Computed values

indium monoselenide, freestanding sheet, two monolayers in the same orientation, selenium above indium; PET-MAD-S 1.6+D3(BJ) (machine-learned potential); binding energy per unit area between the two layers: 0.295 J m⁻²
gallium(II) telluride, freestanding sheet, 2L, θ = 180°, Te-over-hollow registry; PBE+D3(BJ); binding energy per unit area between the two layers: 0.309 J m⁻²
ScSbSe2Te, sheet, two layers, parallel, Te over Sb; MACE-MPA-0+D3(BJ) (machine-learned potential); binding energy per unit area between the two layers: 0.453 J m⁻²
MoS2, sheet, two layers, parallel, S over S; SevenNet-0+D3(BJ) (machine-learned potential); binding energy per unit area between the two layers: 0.412 J m⁻²
ZrAsBr, sheet, two layers, turned 180°, As over As; PET-OMat-S+D3(BJ) (machine-learned potential); binding energy per unit area between the two layers: 0.333 J m⁻²
lead diiodide, freestanding sheet, two monolayers in the same orientation, iodine above lead; revPBE+D3; binding energy per unit area between the two layers: 0.200 J m⁻²
SnZnTe2, freestanding sheet, untwisted bilayer, Te facing a hollow of the other layer; PBE+D3(BJ); binding energy per unit area between the two layers: 0.334 J m⁻²
InGaSSe, freestanding sheet, untwisted bilayer, Se facing a hollow of the other layer; PET-OMat-S+D3(BJ) (machine-learned potential); binding energy per unit area between the two layers: 0.298 J m⁻²
SbGaSe2Te, freestanding sheet, bilayer, 0° twist, Se atop Se; PBE+D3(BJ); binding energy per unit area between the two layers: 0.445 J m⁻²
InTe, sheet, two layers, turned 180°, Te over In; PBE+D3(BJ); binding energy per unit area between the two layers: 0.300 J m⁻²
ordered InSe0.5S0.5, freestanding sheet, bilayer, 180° twist, Se on top of In; PET-OMat-S+D3(BJ) (machine-learned potential); binding energy per unit area between the two layers: 0.297 J m⁻²
MgCl2, sheet, two layers, turned 180°, Cl over Cl; PBE+D3(BJ); binding energy per unit area between the two layers: 0.133 J m⁻²
SbBiSeTe2, freestanding sheet, two monolayers stacked with a 180° twist, tellurium above tellurium; PBEsol+D3; binding energy per unit area between the two layers: 0.231 J m⁻²
InGaTe2, sheet, two layers, parallel, Te over a hollow; PET-OMAD-S+D3(BJ) (machine-learned potential); binding energy per unit area between the two layers: 0.497 J m⁻²
bismuth triselenide, freestanding sheet, bilayer, 180° twist, Se on top of Bi; PBE+D4; binding energy per unit area between the two layers: 0.361 J m⁻²
ScSbSeTe2, freestanding sheet, bilayer, 180° twist, Se on top of Sc; PET-OMAD-S+D3(BJ) (machine-learned potential); binding energy per unit area between the two layers: 0.680 J m⁻²